Simulation summary

With PBE0-D3(BJ)//ωB97X-D3(BJ), we obtain for the gas-phase dissociation BCl3(AsH3) → BCl2(AsH3) + Cl (remark: not checked against measurements) a D_0 of 4.51 eV.
With DFT-r2SCAN, we obtain for a P_Se-H_i pair in 2H-tungsten diselenide (2H polytype, at the measured lattice, charge 0, C3v symmetry, local vibrational mode: the 4th highest of 4, 2-fold degenerate) a change in harmonic wavenumber upon deuteration at the defect's H site of -15.8 cm^-1 and a H/D wavenumber ratio in the harmonic approximation on deuteration of the defect of 1.043.
Calculations on dissociation of adsorbed SiHN(CH3)2 into SiN(CH3)2* and H* on Si-terminated NiSi2(111) with harmonic transition-state theory on RPBE//rev-vdW-DF2 yield a lg(k_fwd/s⁻¹) at 200 °C of 8.7, a lg(k_fwd/s⁻¹) at 300 °C of 9.5, a lg(k_fwd/s⁻¹) at 400 °C of 10.1 and a log10 of the site-normalized backward rate constant in s⁻¹ at unit coverages, 300 °C of 7.9.
Calculations on an O atom (bonded to 3 In; 2.58 Å from the defect) at interstitial H (charge -1; as H on metal; nearest metals Zn at 1.9 Å, In at 1.9 Å, In at 2.1 Å, In at 3.2 Å and In at 3.3 Å) in a-InGaZnO (In:Ga:Zn = 2:2:1) with LAK on r²SCAN geometries (remark: such values missed their lab check; a learned potential made the glass; usually not the lowest form at this charge) yield a ¹⁷O quadrupole coupling C_Q (eQV_zz/h) of 2.54 MHz.